DFT results

r2SCAN (on a learned potential's structures, which DFT didn't relax again where its forces were small, with any size correction from that potential's own relaxations) predicts that Tl2BaCr2O8 in R-3m has a diffusion barrier for interstitial Cu of 0.28 eV.